{"formula": "IrZn8", "sg": "I4/mmm", "case": "(100) facet, t_film = 8.1 Å", "xc": "DFT-HSE06", "remark": "doubtful: it includes the strain energy of another functional's geometry", "γ_surf [J m-2]": 0.9}
{"formula": "CoNi2Al2", "sg": "R-3m", "case": "(10-11) surface, 9.1 Å film", "xc": "EAM (force field)", "remark": "doubtful: the cells may differ in a second way, such as a distortion that only some of them made, so their differences needn't come from the stated change", "γ_surf [J m-2]": 2.3}
{"formula": "Hf6Si2P", "sg": "P-62m", "case": "(10-10) facet, t_film = 12.4 Å", "xc": "DFT-PBEsol", "γ_surf [J m-2]": 2.4}
{"formula": "Sr5CaO6", "sg": "C2/m", "case": "(010) facet, t_film = 10.8 Å", "xc": "vdW-DF3-opt2", "remark": "doubtful: it includes the strain energy of another functional's geometry", "γ_surf [J m-2]": 1.3}
{"formula": "FePd3Cu", "sg": "Cmcm", "case": "(001) facet, t_film = 3.9 Å", "xc": "DFT (LDA)", "remark": "doubtful: it includes the strain energy of another functional's geometry", "γ_surf [J m-2]": 2.2}
{"formula": "Ta3Mo2Rh", "sg": "P4/mmm", "case": "(101) facet, t_film = 9.1 Å", "xc": "DFT-PBEsol", "γ_surf [J m-2]": 3.2}
{"formula": "GdNi4As2", "sg": "P42/mnm", "case": "(100) facet, t_film = 14.4 Å", "xc": "PET-OMat-S (machine-learned potential)", "γ_surf [J m-2]": 1.9}
{"formula": "SrZnRhSn2", "sg": "P4/nmm", "case": "(100) facet, t_film = 6.9 Å", "xc": "DFT-r2SCAN", "γ_surf [J m-2]": 0.9}